Simulation summary

gas-phase reaction PtCl2(CO)2 → PtCl(CO)2 + Cl | r2SCAN-D4//PBE0-D3(BJ) (remark: not checked against measurements) | heat of reaction, ΔH, at 298 K 325.7 kJ/mol
bimolecular abstraction CuCl + SiCl3 → Cu + SiCl4 in the gas phase | CCSD(T)//ωB97X-D3(BJ) (remark: the same calculation in ωB97M-V missed its lab check on transition metals' reaction enthalpies) | reaction enthalpy ΔH_r (298 K) -89.2 kJ/mol
protonolysis reaction GeCl4(g) + HCOOH(g) → GeCl3OCHO(g) + HCl(g) | ωB97M-V//ωB97X-D3(BJ) | reaction enthalpy ΔH_r (298 K) 31.1 kJ/mol | Gibbs free energy of the products relative to the reactants at 100 °C and 1 bar 33.7 kJ/mol | Gibbs free energy of the products relative to the reactants at 200 °C and 1 bar 34.6 kJ/mol | Gibbs free energy of the products relative to the reactants at 300 °C and 1 bar 35.3 kJ/mol | Gibbs free energy of the products relative to the reactants at 400 °C and 1 bar 36.0 kJ/mol
the gas-phase reaction Zr(NMe2)(OMe)3 → ZrH(OMe)3 + MeN=CH2 | r2SCAN-D4//PBE0-D3(BJ) (remark: not checked against measurements) | ΔrH(298 K) 192.8 kJ/mol